Computed values

At the RPBE on r2SCAN geometries level, Nb diffusing by the vacancy mechanism in tetragonal WSi2 in I4/mmm, tetragonal (on W's site, paired with a vacancy of W) (remark: not checked against measurements; may not be converged with the cell's size; a structure wasn't relaxed in its final electronic state) shows a solute-vacancy binding energy (positive if they attract) of 0.00 eV. At the PBEsol on HSE06 geometries level, the Mg_Al-Ca_Al associate in wurtzite AlN in P63mc, hexagonal (charge 0, spin 1, about Cs symmetry) (remark: the ground state is unsure) shows a net spin on all the Al atoms of 0.03 electrons, a net spin on all the Ca atoms of 0.09 electrons, a net spin on all the Mg atoms of 0.00 electrons and a net spin on all the N atoms of 1.88 electrons. According to hybrid DFT (HSE06), the point defect W_i in C-type Sc2O3 (remark: a lower state may be missing; a charge may not be stable; this method missed its lab check on levels) has an emission width at 300 K (hole capture at charge +2) of 0.62 eV. At the r2SCAN with a full core hole level, an O atom (neighbours Ga at 1.90 Å (which has 6 O), In at 2.11 Å (5 O), In at 2.18 Å (6 O)) in amorphous indium gallium oxide with an atomic In:Ga ratio of 3:1 (defect-free, quenched sample 7, 1 eV broadening, energy scale calibrated to ZnO's measured peak) (remark: not checked against measurements; a learned potential made the glass) shows a peak cross-section of the O K-edge absorption (1st of 3 peaks) of 0.83 Mb, a peak cross-section of the O K-edge absorption (2nd of 3 peaks) of 0.80 Mb and a peak cross-section of the O K-edge absorption (3rd of 3 peaks) of 0.70 Mb. At the DFT (r2SCAN) level, B on Ga's site next to Li on Ga's site in wurtzite GaN in P63mc (net spin 1 μB at charge +1 and 0 μB at charge 0, in a metastable form at charge +1) (remark: the same atoms are lower as another defect; the spin is unsure; one charge would lose its carrier to a band; from an extrapolated curve; such barriers missed their lab check, and real ones can be far lower) shows a Marcus capture barrier (hole capture at charge 0) of 0.10 eV. According to PBE0-D3(BJ)//ωB97X-D3(BJ), the gas-phase ligand exchange HfI4 + SiH(CH3)3 → HfHI3 + SiI(CH3)3 (remark: not checked against measurements; the saddle lies below the separated products) has an activation enthalpy at 298 K (from separated reactants, singlet path) of 79.4 kJ/mol. According to TASK, a V_N–Cl complex near the Si(001)/Si3N4 interface (0.1 Å into the Si from interface 1) (remark: one site in one model; one charge is only metastable; includes a wider rearrangement of the stack; the same calculation in HSE06 missed its lab check) has a transition level above valence band of Si (-1/-2) of 1.39 eV. According to rev-vdW-DF2 on r2SCAN+rVV10 geometries, the reaction Si-H + HBr → Si-Br + H2 of one molecule with one Si-H bond in amorphous hydrogenated silicon-rich nitride (SiN:H) with 13 atomic percent hydrogen (simulation cell Si52N56H16) (at one 1.48 Å bond picked for a low transition state, with the attacked Si bonded to 1 H and 3 N, and the leaving H to 1 Si) (remark: barely checked against measurements; the glass is a bond-switching model; probably about 0.2 eV too low, to judge by coupled cluster on molecules) has a transition-state energy (relative to the free gas and the empty glass) of 0.58 eV and an activation barrier (from the molecule's lowest state beside the bond) of 0.98 eV. According to hybrid DFT (HSE06), the Mg_Si-Al_Si associate in 4H-SiC (4H polytype, charge -1, spin 1, on the hexagonal site of Si and the quasi-cubic site of Si, about Cs symmetry, nucleus: C with 3 Si at 1.82 to 1.84 Å and 1 Mg at 2.08 Å, 3.4 Å from the atom with the most spin, mean of 2 alike) has an isotropic ¹³C hyperfine coupling a of 6.91 MHz, an axial ¹³C hyperfine coupling b (A∥ = a + 2b) of 5.31 MHz, a net spin on the atom (in its Voronoi cell) of 0.112 electrons, a net s spin on the atom (in its PAW sphere) of 0.004 electrons and a net p spin on the atom (in its PAW sphere) of 0.064 electrons. At the B3LYP-D4/C-PCM with no outer waters level, aqueous [Ge(H3SiO4)(H2O)3]⁺ (seesaw, singlet, ligand bound by 1 O, protonated at O ×3; ligand, in any protonation state: silicate) shows a highest harmonic wavenumber of 3829 cm-1. At the r2SCAN+rVV10 level, the reaction HF(g) → HF(surface, split or whole) on HF-adsorbed rutile GeO2(110) (surface density 1.9 HF nm⁻², no preadsorbed species) (1.07 nm² cell) (remark: not checked against measurements; sensitive to the slab's thickness) shows a mean reaction energy (from zero up to this coverage) of -1.94 eV and a mean reaction energy (from 0.9 per nm² up to this coverage) of -1.94 eV. At the r2SCAN+rVV10 level, the ligand transfer F* + SiCl4 → Cl* + SiFCl3, which hands Cl to the added Ga atom (originally bonded to 6 F) on GaF3(01-12) surface with one added formula unit of GaF3 (2.01 nm² cell) (remark: not checked against measurements; the product has a lower form) shows a reaction energy (from the separated reactants to the separated products) of -0.53 eV.